We ran PET-OMat-S (machine-learned potential) on cubic AuPbPdZr in F-43m, cubic (remark: without LO-TO splitting) and found that its highest optical phonon frequency at Γ is 112 1/cm. When orthorhombic Cu<sub>2</sub>O<sub>3</sub>Sr in Cmmm, orthorhombic (under +3.6% shear between [001] and [010]) is calculated with r²SCAN, the ⟨d<sub>NN</sub>⟩ is 2.014 angstrom, the shortest O nearest-neighbour distance is 1.895 angstrom and the maximum distance from O to its first-shell neighbors is 1.967 angstrom. When tetragonal AsCu<sub>5</sub>Mn in P4/mmm, tetragonal (at p = 20 GPa) is calculated with PET-OMat-S (machine-learned potential), the V/N is 12 Å³ per atom. When rhombohedral PdRuSi<sub>4</sub> in R-3m, rhombohedral is calculated with PET-OMat-S (machine-learned potential), the ΔE<sub>f</sub> is -0.3 eV atom⁻¹.